Simulation summary

compound  symmetry  functional  remark  energy of mixing from TiO2 and SiO2 in the P42/mnm structure [meV/atom]
TiSiO4  I41md  DFT-PBEsol  doubtful: the cell and its end members may not have kept one structure  77.40